Computed values

Q: What does DFT (PBE) give for HfN3TaTi in P3m1?
A: The mass per unit volume is 11.61 g/cm^3, the nearest-neighbor distance averaged over all atoms is 2.190 Å, the lattice parameter along the a axis is 3.123 Å, the lattice parameter c is 7.608 Å and the mean distance between the tantalum site and the 6 closest atoms is 2.211 Å.

Task: estimate the DFT (PBEsol) result for Al2BaO6Ru in P2_1/m.
Answer: mass per unit volume 4.532 g/cm^3, nearest-neighbor distance averaged over all atoms 1.855 Å, lattice parameter along the a axis 4.986 Å, cell parameter along the b axis 10.18 Å, lattice parameter c 5.619 Å and β (conventional cell) 93.44 degrees

Q: What does DFT (PBEsol) give for rock-salt LaP in Fm-3m (+3% biaxial strain in the (001) plane)?
A: The mass per unit volume is 5.015 g/cm^3, the nearest-neighbor distance averaged over all atoms is 2.964 Å, the shortest center-to-vertex distance in the La coordination polyhedron is 2.964 Å, the longest center-to-vertex distance in the La coordination polyhedron is 3.080 Å and the strain perpendicular to the (001) plane is -0.867 %.
As measured, unstrained LaP (Fm-3m) has a density of 5.22 g/cm³.

Q: What does DFT (r2SCAN) give for cubic HfO2 in Fm-3m?
A: The mass per unit volume is 10.96 g/cm^3, the nearest-neighbor distance averaged over all atoms is 2.180 Å, the lattice parameter along the a axis is 5.034 Å and the minimum nearest-neighbour distance for Hf is 2.180 Å.
As measured, it has a density of 10.3 g/cm³ (fluorite, high-temperature phase) and a = 5.11 Å (cubic).

Q: What does DFT (PBEsol) give for Ru5CoSi2Ge in Amm2?
A: The mass per unit volume is 9.811 g/cm^3, the nearest-neighbor distance averaged over all atoms is 2.332 Å, the lattice parameter along the a axis is 3.818 Å, the cell parameter along the b axis is 10.50 Å, the lattice parameter c is 5.854 Å and the d_avg (Ru site to first-shell neighbours) is 2.656 Å.

Task: estimate the DFT (PBEsol) result for CaO6PbSn2 in P4/mmm.
Answer: mass per unit volume 7.248 g/cm^3, nearest-neighbor distance averaged over all atoms 2.190 Å, lattice parameter along the a axis 5.731 Å, lattice parameter c 4.050 Å and mean distance between the tin site and the 6 closest atoms 2.026 Å

Q: What does DFT (PBE) give for FeGaLa2O6 in R-3?
A: The mass per unit volume is 6.722 g/cm^3, the nearest-neighbor distance averaged over all atoms is 2.087 Å, the lattice parameter along the a axis is 5.628 Å, the lattice parameter c is 13.49 Å and the mean distance between the gallium site and the 6 closest atoms is 2.007 Å.

Task: estimate the DFT (PBE) result for Bi2GeS2Te2 in Imm2.
Answer: mass per unit volume 6.219 g/cm^3, nearest-neighbor distance averaged over all atoms 2.675 Å, lattice parameter along the a axis 5.752 Å, cell parameter along the b axis 6.182 Å, lattice parameter c 12.16 Å and mean distance between the bismuth site and the 6 closest atoms 3.034 Å

Q: What does PBE+D3(BJ) give for HfSSe in P-3m1?
A: The mass per unit volume is 6.985 g/cm^3, the nearest-neighbor distance averaged over all atoms is 2.605 Å, the lattice parameter along the a axis is 3.660 Å, the lattice parameter c is 11.87 Å and the mean distance between the hafnium site and the 6 closest atoms is 2.605 Å.
When it is measured, a = 3.682 Å (CdI2 type).

Task: estimate the DFT (PBE) result for La3MnBr3 in Pm-3m (remark: not the ground state).
Answer: mass per unit volume 5.232 g/cm^3, nearest-neighbor distance averaged over all atoms 3.045 Å, lattice parameter along the a axis 6.089 Å and mean distance between the manganese site and the 6 closest atoms 3.045 Å

Q: What does DFT (PBE) give for Ru2Ge3 in I4/mmm?
A: The mass per unit volume is 9.359 g/cm^3, the nearest-neighbor distance averaged over all atoms is 2.619 Å, the lattice parameter along the a axis is 3.228 Å, the lattice parameter c is 14.31 Å and the mean distance between the germanium site and the 14 closest atoms is 2.870 Å.
Experiment gives Ru2Ge3 (orthorhombic, Pbcn) a density of 9.23 g/cm³.

Q: What does DFT (PBE) give for Li2O6TaV in P4/m?
A: The mass per unit volume is 5.316 g/cm^3, the nearest-neighbor distance averaged over all atoms is 1.987 Å, the lattice parameter along the a axis is 5.260 Å, the lattice parameter c is 3.858 Å and the mean distance between the vanadium site and the 6 closest atoms is 1.895 Å.